DFT results

Q: What does GGA-PBE give for MgBeF4 (Cmcm)?
A: The mean atomic volume is 11.2 Å^3/atom.